First-principles data

- Li$_{2}$AgCl$_{3}$ (lithium silver chloride) (Immm, #71): PET-MAD-S 1.6 (machine-learned potential) E$_{f}$ -1.52 eV per atom
- intermetallic Ti$_{2}$Al$_{3}$ (C2/m, #12): GGA-PBEsol E$_{f}$ -0.32 eV per atom
- intermetallic Sr$_{3}$Ga$_{4}$ (Immm, #71): HSE E$_{f}$ -0.46 eV per atom
- Ca2Ni4B4ON (Cmmm): DFT-LDA (remark: doubtful: it includes the strain energy of another functional's geometry) E$_{f}$ -0.95 eV per atom
- Rb$_{2}$PdH$_{2}$ (rubidium palladium hydride) (I4/mmm, #139): DFT-LDA E$_{f}$ -0.37 eV per atom
- Li$_{6}$AsSb (P$\bar{6}$m2, #187): HSE E$_{f}$ -0.75 eV per atom
- In$_{2}$Ga$_{2}$P$_{3}$Sb (Amm2, #38): GGA-PBEsol E$_{f}$ -0.18 eV per atom
- TiNbPtAl5 (Pmm2): r²SCAN E$_{f}$ -0.57 eV per atom
- SrCaSn3O8 (Cm): mBEEF E$_{f}$ -2.36 eV per atom
- Sr$_{6}$ZrO$_{8}$ (strontium zirconium oxide) (Fm$\bar{3}$m, #225): HSE E$_{f}$ -3.01 eV per atom
- Ge$_{5}$Pb$_{3}$C$_{6}$ (Cm, #8): r²SCAN E$_{f}$ 0.68 eV per atom
- HfNb$_{3}$V$_{2}$N$_{6}$ (hafnium niobium vanadium nitride) (P3m1, #156): r²SCAN E$_{f}$ -1.30 eV per atom
- Pb3GeSe4 (R-3m): optB88-vdW (remark: doubtful: it includes the strain energy of another functional's geometry) E$_{f}$ -0.48 eV per atom
- intermetallic CuAl$_{7}$ (Cmmm, #65): PET-MAD-S 1.6 (machine-learned potential) E$_{f}$ -0.03 eV per atom
- Al$_{4}$C$_{2}$SSe (I$\bar{4}$, #82): revTPSS (remark: doubtful: it includes the strain energy of another functional's geometry) E$_{f}$ -0.56 eV per atom
- intermetallic Pd$_{4}$CuAl$_{3}$ (P4/mmm, #123): MS1 (remark: doubtful: it includes the strain energy of another functional's geometry) E$_{f}$ -0.84 eV per atom